DFT results

β-ZrF4(-111), reaction Zr* + 4 F* + 3 HCOOH(g) → Zr vacancy + ZrF(HCOO)3(g) + 3 HF(g) at a top Zr atom (originally bonded to 6 F), 1.80 nm² cell by rev-vdW-DF2//r²SCAN+rVV10 (remark: r2SCAN+rVV10 missed its lab check on which materials etch) → overall reaction energy per removed atom 2.75 eV